According to r2SCAN meta-GGA, tetragonal BeNi6V [P4/mmm] has a G of 108 GPa and an E-modulus of 279 GPa.
According to DFT (PBE), hexagonal diberyllium boride (Be2B) [P-62m] has a G of 100 GPa and an E-modulus of 249 GPa. Measurements on Be2B (Fm-3m) find a shear modulus of 123 GPa (ceramic, ultrasonic velocity).
According to r2SCAN meta-GGA, marcasite-type iron diphosphide [Pnnm] has a G of 169.8 GPa and an E-modulus of 392 GPa.
According to r2SCAN meta-GGA, cubic RuTcTa2 [Fm-3m] has a G of 122 GPa and an E-modulus of 320 GPa.